Within DFT (PBEsol), yttrium orthoborate in Pnma (remark: doubtful: it relaxed to a cell whose proportions differ from the given one's by over 8%) is found to have a computed smallest direct gap of 3.739 eV. Within HSE12, Ta4CoCuAl4 in Amm2 is found to have a net moment of 0.2 μB per atom. VPd2Zn in Cmmm was studied in r2SCAN meta-GGA, where its volume equals 14 Å³ per atom. Within GFN1-xTB (tight binding), SnSi5 in Cmc2_1 is found to have an elastic Debye temperature of 364.4 K. Heusler Co2MnGa in Fm-3m was studied in MS-PBEl, where its density of states within about 0.2 eV of the Fermi level equals 0.570 states/eV per atom, its mean Fermi velocity equals 2.290 10⁵ m/s, its spin polarisation near the Fermi level equals 57.94 % and its largest spin moment on one atom equals 2.787 μB. As measured, it has an ordered moment of 3 μB (L21, for Mn). Within MACE-MPA-0 (machine-learned potential), Ca3CdO4 in Cmmm is found to have an energy of formation of -2.6 eV per atom. Within HSE06 hybrid DFT, NiGeO3 in R-3 is found to have a volume of 10 Å³ per atom. Within PET-OMat-S (machine-learned potential), Mn2C in I4/mcm is found to have a highest zone-centre vibration of the computed cell of 505.6 cm⁻¹.